Calculations on Sn on In's site with added H (charge +2; 7.1 Å into the amorphous In3GaZn2O8 from the interface; nearest its centre are O at 1.1 Å, H at 1.5 Å and Sn at 1.5 Å) in a stack of amorphous In₃GaZn₂O₈ with an amorphous Al₂O₃ overlayer with PBEsol on HSE06 geometries (remark: atoms' shifts narrowly missed their lab check; one small model of the interface) yield an In 3d ΔBE due to the defect (initial state, single atom, r = 3.5 Å from the defect centre) of 0.51 eV, an O 1s ΔBE due to the defect (initial state, single atom, r = 3.6 Å from the defect centre) of 0.61 eV, a Zn 2p ΔBE due to the defect (initial state, single atom, r = 3.9 Å from the defect centre) of 0.60 eV, an In 3d ΔBE due to the defect (initial state, single atom, r = 4.0 Å from the defect centre) of 0.71 eV and an O 1s ΔBE due to the defect (initial state, single atom, r = 4.7 Å from the defect centre) of 0.68 eV.

With rev-vdW-DF2, we obtain for Ir(111) with adsorbed SF₆ and no other surface species or termination layer (coverage 0.98 per nm², intact) (remark: the same calculation in r2SCAN+rVV10 missed its lab check; at best metastable, as a reacted form is lower in r2SCAN+rVV10) an adsorption energy E_ads (negative = exothermic) of -0.20 eV.

With PBEsol ΔSCF on r2SCAN+rVV10 geometries, we obtain for a Cl atom (in Cl5Si2; bonded to Si, and to Hf of the surface; one of 2 alike) of the adsorbed product of the step O-H* + Si2Cl6 → O-Si(SiCl3)Cl2* + HCl (SiCl3 = trichlorosilyl) on hydroxylated monoclinic HfO2(-111), with 2.3 terminal OH and 2.3 bridging OH per nm² (coverage 0.76 per nm²) (remark: its lab check passed, but had no case like this; the product may have lower forms) a Cl 2p3/2 BE (vs. E_vac of the adsorbate-free surface, one-point calibration to experiment) of 204.02 eV.

With r2SCAN+rVV10 on rescaled rev-vdW-DF2 geometries, we obtain for the Si-terminated TaSi₂(10-12) surface with one Si atom at 0.4 Å depth replaced by Pt (remark: the same calculation in rev-vdW-DF2 missed its lab check on pure metals) a substitution energy E_sub (Pt on the Si site, elemental solid reference states) of 0.50 eV and a segregation energy relative to the equivalent site 4.2 Å below the surface (negative if this site is favored) of -0.53 eV.

Calculations on the reaction O-[C4H12NSi]* + HfCl4 → O-HfCl3* + [C4H12NSi]Cl at a full inhibitor layer of bis(dimethylamino)dimethylsilane (bound by SiMe2(NMe2)2 + H* → SiC4H12N* + C2H7N; 2.1 per nm²), less one molecule per cell, on amorphous SiO2 with 4.1 OH per nm² (1.45 nm² cell, gas at 10 Pa) with transition-state theory on ωB97M-V//r2SCAN+rVV10 (remark: not checked against measurements; one patch of a glass that a learned potential made; the reference layer relaxed to a lower form; the slab has a lower form; with estimated vibrations) yield a log₁₀ of the net reaction rate per surface site (s⁻¹) at 150 °C, side reactions ignored of -10.9, a log₁₀ of the net reaction rate per surface site (s⁻¹) at 250 °C, side reactions ignored of -6.8 and a log₁₀ of the net reaction rate per surface site (s⁻¹) at 350 °C, side reactions ignored of -5.7.

Calculations on a Ga vacancy near the interface of amorphous Al₂O₃ on amorphous InGaZnO₄ (0.4 Å into the amorphous InGaZnO4 from interface 1) with TASK (remark: one site in one model; the glass itself may hold the carrier; includes a wider rearrangement of the stack; the same calculation in HSE06 missed its lab check) yield a thermodynamic charge-state transition energy (-1/-3) measured from the valence band top of amorphous InGaZnO₄ of 0.64 eV.

With PBEsol + Boltzmann transport with a constant mean free path, we obtain for hexagonal Li₂Pt [P6/mmm] (r2SCAN structure) (remark: not checked against measurements; the lattice has imaginary phonons at 295 K in one or more functionals) a transverse orbital magnetoresistance ratio averaged over three axes for field times mean free path of 100 T nm of 0.36 %, a transverse orbital magnetoresistance ratio averaged over three axes for field times mean free path of 1000 T nm of 19 %, a relative resistivity change from orbital motion in a longitudinal magnetic field, averaged over three axes at Bℓ = 100 T nm of 0.15 % and a relative resistivity change from orbital motion in a longitudinal magnetic field, averaged over three axes at Bℓ = 1000 T nm of 7.7 %.

With HSE06, we obtain for Ni at the Ga position in β-Ga₂O₃ [C2/m] (on the Ga site with 6 O neighbours at a mean 2.00 Å, net spin 1 μB at charge 0 and 2 μB at charge -1) (remark: a lower electronic state was found; the host also self-traps holes; such values missed their lab check) a full width at half maximum of the emission band at 0 K for hole capture at charge -1 of 0.52 eV.

Calculations on ZB Al₀.₇₅Sc₀.₂₅N containing germanium dopants on 6.25% of cation sites and compensating cation vacancies at a site fraction of 2.08% (stress-free, one quasi-random Al32Sc12Ge3N48 cell) with LDA (remark: not checked against measurements) yield a lattice constant a of 4.468 Å.

Calculations on the reaction F(g) → F(surface) on Ru(0001), with a quarter layer of O in hcp hollows (2×2), after adsorbing 4.0 F per nm² (1.01 nm² cell) with rev-vdW-DF2//r2SCAN+rVV10 (remark: r2SCAN+rVV10 missed its lab check) yield a mean ΔE_rxn from zero up to this coverage of -4.15 eV.

Calculations on 2H-WSe₂:V (P63/mmc, [V] = 3.2×10²⁰ cm⁻³, 2% of W sites) (bulk layered crystal, periodic array of neutral dopants, at the undoped r2SCAN+rVV10 lattice, no spin-orbit coupling) with LAK on r2SCAN+rVV10 geometries (remark: not checked against measurements; the sampled k-points may miss some valleys) yield a penetration of the Fermi level into the valence band of 0.175 eV and an energy difference between the conduction band edge and the Fermi level (Ec − EF) of 1.339 eV.

Calculations on a H–B defect pair (Hᵢ–B_{Si}) in β-Si₃N₄ (charge 0, C1 symmetry, atom: the defect's H, with 1 N as neighbours) with r2SCAN yield a single-atom spring constant k_max along the stiffest direction with all other atoms clamped of 43.2 eV/Å², an on-site IFC (intermediate axis, other atoms fixed) of 4.82 eV/Å², a smallest eigenvalue of the on-site force-constant matrix with all other atoms held fixed of 1.00 eV/Å² and a ΔZPE (H − D, harmonic approximation) of 88 meV.